According to SOGGA, the Cu_i^{0} defect in Ga6N5Sb (space group Pm) (relative to the pure elements, supercell of 24 atoms) (remark: doubtful: it includes the strain energy of another functional's geometry) has an E_f of 2.45 eV.

According to rSCAN, a neutral Mg-on-Ge antisite in antifluorite Mg2Ge (space group Fm-3m) (24-atom cell, Ge-rich) has an E_f of 3.64 eV.

According to MACE-MPA-0 (machine-learned potential), the V_Pt^{0} defect (site 1 of 3) in IrPt3Ge4 (space group Pm) (relative to the pure elements, supercell of 32 atoms) has an E_f of 1.14 eV.

At the SOGGA level, the V_La^{0} defect in La2CoPdC (space group P4/mmm) (relative to the pure elements, supercell of 30 atoms) (remark: doubtful: it includes the strain energy of another functional's geometry) shows an E_f of 3.35 eV.

According to PET-OMat-S (machine-learned potential), the V_Cd^{0} defect in CaCdPH (space group P6_3mc) (relative to the pure elements, supercell of 32 atoms) has an E_f of 2.69 eV.

At the HSE06 level, the V_Ir^{0} defect (site 3 of 3) in ordered YIr2Ge1.5Si0.5 (space group P-4m2) (relative to the pure elements, supercell of 30 atoms) (remark: doubtful: it includes the strain energy of another functional's geometry) shows an E_f of 1.79 eV.

According to r2SCAN+SOC, the V_I^{0} defect in ordered Ba2SeI0.5Br0.5 (space group P2/m) (relative to the pure elements, supercell of 32 atoms) (remark: doubtful: it includes the strain energy of another functional's geometry) has an E_f of 3.59 eV.

According to r2SCAN+D3(BJ), the V_N^{0} defect in Ca2NI (space group P6_3/mmc) (relative to the pure elements, supercell of 32 atoms) has an E_f of 4.19 eV.

At the r2SCAN level, a neutral Rh-on-Si antisite in LaRhPdSi2 (space group I-4m2) (25-atom cell, from the pure elements) shows an E_f of 0.74 eV.

According to HSE06, a neutral La vacancy in CaLaIr (space group Pnma) (24-atom cell, from the pure elements) (remark: doubtful: it includes the strain energy of another functional's geometry) has an E_f of 2.65 eV.

According to PBEsol, a neutral S vacancy (4-fold site) in Fe3S8 (space group R-3) (33-atom cell, S-rich) has an E_f of 3.71 eV.

According to r2SCAN, the V_Br^{0} defect (23-fold site) in Sr7H12Br2 (space group P-6) (relative to the pure elements, supercell of 63 atoms) (remark: doubtful: a label or description may not fit the structure that was computed) has an E_f of 4.38 eV.